Calculated properties

WTa2Mo3 (Cmm2)
functional: r²SCAN
mass per unit volume: 14.06 g/cm^3
average distance from each atom to its closest neighbor: 2.724 angstrom
unit cell dimension a: 3.186 angstrom
lattice constant b: 4.578 angstrom
cell length c: 13.50 angstrom
avg. NN distance at the W site (14 neighbors): 2.950 angstrom

Ta$_2$Nb$_2$CN$_3$ (#38)
functional: GGA-PBEsol
remark: without LO-TO splitting
maximum zone-center phonon frequency (no LO-TO splitting): 660 1/cm

LiTiPdIn (F-43m)
functional: GGA-PBEsol
formation enthalpy: -0.50 eV/atom

Ag$_2$ZnPbS$_2$Te$_2$ (#42)
functional: HSE
DOS near E$_F$ (about ±0.2 eV): 0.138 states/eV per atom

FeB-type titanium monosilicide
functional: HSE
computed E$_g$: 0.00 eV
experiment: band gap 0 eV (metallic, no gap)

InGa$_3$AsSb$_3$ (#8), at 6 GPa
functional: HISS+SOC
computed E$_g$: 0.00 eV

MgZn3Se3Te (P3m1), -0.5% biaxial strain in the (11-20) plane
functional: DD-r2SCANH
computed E$_g$: 1.96 eV

LaLiAuAg (#160), on the lattice of LaPdAuAg
functional: LDA
DOS near E$_F$ (about ±0.2 eV): 0.905 states/eV per atom
mean carrier speed at the Fermi energy: 2.544 10⁵ m/s